| Compound | Symmetry | System | Functional | Result |
|---|---|---|---|---|
| chalcopyrite BeSiN2 | I-42d | temperature: 300, grain: 20 | r2SCAN meta-GGA | lattice thermal conductivity in its best direction at 300 K by the Boltzmann equation in r2SCAN 204.64 W/(m K); mean lattice thermal conductivity with one isotope of each element at 300 K by the Boltzmann equation in r2SCAN 187.12 W/(m K); share of the heat-carrying phonons' scattering that is by four-phonon collisions at 300 K by the Boltzmann equation in r2SCAN 2.2 %; free path beyond which half of the heat is carried at 300 K by the Boltzmann equation in r2SCAN 178.8 nm; lattice thermal conductivity along a at 300 K by the Boltzmann equation in r2SCAN 166.28 W/(m K); lattice thermal conductivity along b at 300 K by the Boltzmann equation in r2SCAN 166.28 W/(m K) |
| V$_{5}$Ge$_{3}$ | I4/mcm | - | DFT (PBEsol) | rise of the highest Raman-active line for 1% of linear compression 18.9 cm⁻¹ |
| KTlAl2O4 | Pbca | - | r2SCAN meta-GGA | formation energy -2.56 eV/atom |
| C$_{8}$H$_{10}$BN | P2$_{1}$ | - | G0W0@r2SCAN, before the exciton | computed band gap by G0W0, before the exciton 3.40 eV |